{"formula": "unfunctionalized (10-10) face of ZnO in the wurtzite structure", "case": "surface Zn atom (bonded to H and 3 O; level with the adsorbate-free surface's top heavy atom) beside reacted Si2H6 (split into H4Si2 (on O and Zn) and 2 × H (on Zn)), at a coverage of 0.75/nm²", "xc": "r2SCAN+rVV10", "remark": "other products may be lower", "bond length Zn-H [Å]": 1.74, "shortest bond length Zn-O [Å]": 1.88, "longest bond length Zn-O [Å]": 2.00}